According to RPBE//r2SCAN+rVV10, the removal of one surface atom as TiI(g) on reconstructed clean C54-TiSi2(001) after adsorption of 3.8 I per nm² (cell area 1.57 nm²) (remark: not checked against measurements; a rebuilt layer, which a real surface needn't reach; an upper bound; r2SCAN+rVV10's magnetism here may be an artefact) has a removal energy (at the easiest site found, with any ligands taken from the surface) of 5.20 eV. According to LAK on r2SCAN geometries, an O atom (bonded to 2 In, 1 Ga and 1 Zn; 2.59 Å from the defect) at an O vacancy holding two H (charge 0; as two H on metals; the missing O was bonded to 2 In, 1 Ga and 1 Zn; nearest metals Zn at 2.1 Å, Ga at 2.1 Å, In at 2.2 Å, In at 2.3 Å and In at 3.4 Å) in amorphous In-Ga-Zn-O (In:Ga:Zn = 5:1:3) (remark: such values missed their lab check; a learned potential made the glass) has a quadrupole coupling C_Q of ¹⁷O of 2.13 MHz.